First-principles data

formula & symmetry & functional & result \\
\hline
trigonal Rb2InRhO4 & P-3m1 & HSE06 hybrid DFT & calculated band-gap energy 3.1 eV \\
Hf2ZrFe4Si4 & Immm & r2SCAN meta-GGA & Hf-site Vzz 6.56 ×10²¹ V/m²; hafnium electric field gradient (EFG) asymmetry parameter 0.71; absolute value of the nuclear quadrupole coupling constant of hafnium 535 MHz; maximum hafnium nuclear quadrupole resonance (NQR) frequency 108 MHz; Zr-site Vzz 3.70 ×10²¹ V/m²; zirconium electric field gradient (EFG) asymmetry parameter 0.24 \\